1. p(2×1)-O/Mo(110) (0.5 ML, threefold hollow), O atom (bonded to Mo, and to 3 Mo of the surface) of intact adsorbed MoOCl4, coverage 0.89 per nm²: r2SCAN+rVV10 (remark: partly dissociated, with a bond stretched by over 18%; at best metastable, as a reacted form is lower) O–Mo bond length 2.06 angstrom, length of the shortest bond from oxygen to surface molybdenum 2.05 angstrom, O-Mo bond length to surface (max) 2.22 angstrom, height z (z = 0 at the top heavy atom of the adsorbate-free surface) 0.2 angstrom
2. gas-phase dissociation GeCl3(OMe) → GeCl2(OMe) + Cl: CCSD(T)//ωB97X-D3(BJ) (remark: not checked against measurements) dissociation energy at 0 K 3.95 eV
3. amorphous Ga-Zn oxide (Ga:Zn = 5:1), O atom (bonded to 2 Ga at 1.79 to 1.83 Å), defect-free, quenched sample 5: HSE06 on r2SCAN geometries (remark: such values missed their lab check; a learned potential made the glass) C_Q(¹⁷O) -5.09 MHz
4. h-BN (space group P63/mmc), C on N's site next to interstitial H, at the measured lattice, charge -1, spin 1/2, about C3v symmetry: HSE06 (remark: this charge is never the stable one) summed spin population Σρ(B) 0.65 electrons, summed spin population Σρ(C) 0.07 electrons, summed spin population Σρ(H) 0.19 electrons, summed spin population Σρ(N) 0.09 electrons
5. titanium nitride (TiN) (space group Fm-3m, #225), potassium-on-titanium substitution: PBEsol on r2SCAN geometries (remark: not checked against measurements) defect formation energy of dissolved K, chemical potentials fixed by bulk K and bulk Ti 7.13 eV
6. In-Ga-Zn oxide (amorphous, 3:1:2 metal atomic ratio), O atom (neighbours Ga at 1.95 Å (which has 4 O), In at 2.15 Å (5 O), In at 2.17 Å (6 O), Zn at 2.28 Å (4 O); 2.02 Å from the defect) at an O vacancy holding one H (charge -1; as H on metal; the missing O was bonded to 1 In and 2 Zn; nearest metals Zn at 1.8 Å, Zn at 2.0 Å, In at 2.1 Å, In at 3.3 Å and Ga at 3.4 Å): r2SCAN ΔSCF (remark: not checked against measurements; a learned potential made the glass; it may ionize in a larger cell; metals trap two of the electrons, and in HSE06 such forms are almost never as stable as charge +1; without the cell's charged background, about 0.2 eV higher per unit of positive charge) O 1s binding energy relative to the average for oxygen in the defect-free film -0.40 eV
7. am-Al2O3 with a surface F concentration of 7.2 at./nm², C atom (bonded to 3 H and C) of intact adsorbed Pt(MeCp)Me3, coverage 0.90 per nm²: r2SCAN ΔSCF on r2SCAN+rVV10 geometries (remark: its lab check passed, but had no case like this; one small patch, and a learned potential made the glass; the surface is metastable, as it has a lower form) C 1s core-level binding energy (CLBE, from the surface's pre-adsorption vacuum level, aligned to one measured peak) 291.00 eV
8. In-Ga-Zn oxide (amorphous, 10:1:1 metal atomic ratio), In atom (bonded to 6 O; 3.85 Å from the defect) at an O vacancy (charge +2; the missing O was bonded to 4 In; nearest metals In at 2.3 Å, In at 2.5 Å, In at 2.5 Å, In at 3.1 Å and In at 3.6 Å): HSE06 on r2SCAN geometries (remark: such values missed their lab check, which had only other elements; a learned potential made the glass) ¹¹⁵In C_Q 99 MHz
9. am-HfO2 with a surface F concentration of 6.7 at./nm², surface Hf atom (bonded to 5 O and F, and to C of the adsorbate; 3.3 Å below the adsorbate-free surface's top heavy atom) beside intact adsorbed InMe3, coverage 0.84 per nm²: HSE06 ΔSCF on r2SCAN+rVV10 geometries (remark: its lab check passed, but had no case like this; one small patch, and a learned potential made the glass; the surface is metastable, as it has a lower form; its calibration, in a metal, may not carry over; less sure for a transition metal in a compound) Hf 4f7/2 core-level binding energy (CLBE, from the surface's pre-adsorption vacuum level, aligned to one measured peak) 22.67 eV
10. fluorinated anatase TiO2(001), with 4.7 terminal F per nm², etch step *TiF + HF(g) → *TiF-F + H (on 1 O) (HF splitting its H-F bond), 1.28 nm² cell: r2SCAN+rVV10 (remark: not checked against measurements) adsorption energy before reaction (negative if bound) -0.66 eV, reaction energy relative to the separated reactants -1.06 eV
11. RuAl intermetallic (space group Pm-3m), dissolved La, rich limits set by the pure elements or spontaneous vacancies, ignoring other compounds: PBEsol on r2SCAN geometries (remark: the same calculation in r2SCAN missed its lab check; this route is in doubt) equilibrium activation energy for diffusion by the Ru vacancy mechanism, relative to its most stable site (Ru-rich limit) 5.26 eV, activation energy for Al-vacancy-mediated diffusion at equilibrium under Ru-rich conditions, referenced to the most stable site 5.38 eV, activation energy for Ru-vacancy-mediated diffusion at equilibrium under Al-rich conditions, referenced to the most stable site 2.49 eV, equilibrium activation energy for diffusion by the Al vacancy mechanism, relative to its most stable site (Al-rich limit) 7.62 eV
12. H-covered Ge(001)-2×1, reaction CH3(g) + H* → CH4(g) (abstraction by a radical) at a surface Ge atom, 2.56 nm² cell: transition-state theory on r2SCAN+rVV10 (remark: this method missed its lab check on barriers) lg(r/s⁻¹) per free surface site, gas → TS, 1 Torr, 300 °C 4.2, lg(r/s⁻¹) per free surface site, gas → TS, 1 Torr, 400 °C 4.3, lg(r/s⁻¹) per free surface site, gas → TS, 1 Torr, 500 °C 4.3
13. zirconium boride (ZrB2) (space group P6/mmm), cleavage on the (10-11) plane, AlB2-type structure: r²SCAN (remark: this method missed its lab check; leaves out plastic flow and lattice trapping) minimum Griffith mode-I fracture toughness over crack-front directions 1.76 MPa m^0.5, maximum Griffith mode-I fracture toughness over crack-front directions 1.84 MPa m^0.5
14. clean (100) facet of the cubic polymorph of TaN (distorted structure), surface N atom (bonded to 4 Ta, and to Ga of the adsorbate; 0.2 Å above the adsorbate-free surface's top heavy atom) beside intact adsorbed GaEt3, coverage 0.65 per nm²: r2SCAN ΔSCF on r2SCAN+rVV10 geometries (remark: its lab check passed, but had no case like this; the thin slab distorts; the surface is metastable, as it has a lower form; the slab is probably too thin, so it may be 0.4 eV off) N 1s core-level binding energy (CLBE, Fermi-level reference, aligned to one measured peak) 397.78 eV, XPS chemical shift of N 1s from the substrate component -0.65 eV, initial-state part of BE(N 1s) − BE(substrate N 1s) -0.71 eV, N 1s core-level shift from the substrate line (final-state part only) 0.06 eV
15. second transition state in the aqueous oxidation of the Si-P bond of Si(OH)3-PH2 (a cluster model of phosphorus-doped silicon) by H2O2, 3 further explicit waters, etchant at 1 mol/L, multistep oxidation; at this point: P-O forms, Si-P breaks, O-O breaks and 2 H transfers: ωB97M-V/SMD//B3LYP-D4 Wiberg bond index (WBI) for the Si-P bond to the departing group 0.58, IAO charge on the central Si atom 1.71 e, IAO charge q(P) of the leaving atom -0.30 e
16. AlN(10-10) with 1 ML of OH on Al and 1 ML of H on N (1 ML = one per top-layer atom of that element), surface O atom (bonded to Al, and to Ti of the adsorbate; level with the adsorbate-free surface's top heavy atom) beside the adsorbed product of the step O-H* + Ti(NMe2)4 → O-Ti(NMe2)3* + HNMe2, coverage 1.08 per nm²: PBEsol ΔSCF on r2SCAN+rVV10 geometries (remark: its lab check passed, but had no case like this; the surface is metastable, as it has a lower form; the product may have lower forms) O 1s core-level binding energy (CLBE, from the surface's pre-adsorption vacuum level, aligned to one measured peak) 535.01 eV
17. α-cristobalite SiO2(101) slab bearing 4.9 single silanols (≡Si-OH) per square nanometer of surface, loss peak (mostly the O-H stretch of hydrogen-bonded OH bonded to Mo) in the infrared difference spectrum (after less before, reacting groups only, field normal to the surface, 20 cm-1 line width) of the step O-MoCl3(OH)* + H2O → O-MoCl2(OH)2* + HCl (earlier: MoCl5 binds at O-H and loses Cl as HCl, then H2O replaces the grafted group's Cl with OH, releasing HCl), 1.6 nm² cell: r2SCAN+rVV10 (remark: such values missed their lab check in r2SCAN+rVV10; the product may have lower forms) harmonic vibrational frequency 3057 1/cm
18. wurtzite GaN (space group P63mc), B on Ga's site next to interstitial Li, charge +1, Cs symmetry, local vibrational mode: the 3rd highest of 9, in a phonon gap: r²SCAN fraction of the mode's kinetic energy on one N atom 2.04 Å from the defect Li atom 0.02
19. pristine Ru(0001) slab, band of the C-H stretch of CH3 bonded to N (the higher in wavenumber of 2 such; 2 modes per cell) at the reacting site before the step NMe2* → MeN=CH2* + H* (earlier: NMe2 is adsorbed alone), 1.0 nm² cell: rev-vdW-DF2 (remark: such values missed their lab check in r2SCAN+rVV10) intensity-weighted average harmonic wavenumber 2899 1/cm
20. In-Ga-Zn oxide (amorphous, 3:2:1 metal atomic ratio), O atom (neighbours Ga at 1.85 Å (which has 4 O), In at 2.15 Å (5 O), In at 2.28 Å (6 O)), defect-free, quenched sample 6: r²SCAN (remark: not checked against measurements; a learned potential made the glass) O 1s XPS binding energy shift (initial-state approximation) referenced to the mean of all O sites in the defect-free film 0.09 eV
21. F single adatom on wurtzite-structure ZnO (10-10), no adsorbates: rev-vdW-DF2 (remark: the same calculation in r2SCAN+rVV10 missed its lab check on barriers) minimum activation energy for surface diffusion by hopping 0.340 eV, surface migration energy by the hopping mechanism, second easiest direction 1.705 eV
22. gaseous Ti(vinyl)(NMe2)3, name: tris(dimethylamido)(vinyl)titanium: ωB97M-V//ωB97X-D3(BJ) N(2p) character of the hole left by vertical ionisation 66 %, H(1s) character of the hole left by vertical ionisation 16 %, Ti(3d) character of the hole left by vertical ionisation 10 %, C(2p) character of the hole left by vertical ionisation 7 %, RMS radius of the orbital vacated by vertical ionization 1.7 angstrom
23. amorphous In-Zn-O with In:Zn = 1:2, In atom (bonded to 5 O; 2.75 Å from the defect) at interstitial H (charge +1; as a hydroxyl; nearest metals Zn at 2.4 Å, Zn at 2.5 Å, Zn at 2.6 Å, In at 2.7 Å and Zn at 3.0 Å): HSE06 on r2SCAN geometries (remark: such values missed their lab check, which had only other elements; a learned potential made the glass) ¹¹⁵In C_Q 188 MHz
24. CH3CHOH adsorbed on the Ir(111) surface with 1.9 preadsorbed Cp ligands per nm², 1.61 nm² cell: r2SCAN+rVV10//rev-vdW-DF2 (remark: the same calculation in rev-vdW-DF2 missed its lab check on clean surfaces; the layer has a lower arrangement that the search missed) formation energy E_f with respect to gaseous CH4, H2O and H2 1.30 eV